DFT results

The reaction O-H* + Hf(MeCp)2Me2 → O-Hf(MeCp)Me2* + MeCpH (Hf(MeCp)2Me2 = dimethylbis(methylcyclopentadienyl)hafnium) on methylated amorphous SiO2 with 2.8 × 10¹⁴ Si-CH3/cm² and 1.4 × 10¹⁴ OH/cm² (SiOCH model) (1.45 nm² surface unit cell) was studied in optB88-vdW//r2SCAN+rVV10 (remark: r2SCAN+rVV10 missed its lab check on barriers; one patch of a glass that a learned potential made; the slab may have a lower form), where its transition-state energy relative to the adsorbed state equals 1.21 eV and its energy of the transition state with respect to the separated reactants equals 0.19 eV.
The etch step (*Ge)(*Si)(*SiCl)SiCl → the surface without it + SiCl2(g) (SiCl2 leaving, with its neighbour's Cl; Ge in place of one of the site's Si neighbours) on Si(100) 2×1 with both atoms of every dimer bearing one Cl (surface unit cell of 1.18 nm²) was studied in r2SCAN+rVV10 (remark: this method missed its lab check on barriers; for the first to leave a perfect terrace), where its activation energy equals 4.90 eV, its reverse barrier height referenced to the adsorbed products equals 0.08 eV and its overall barrier height with desorption, max(E_j − E_i) for state j after state i equals 5.42 eV.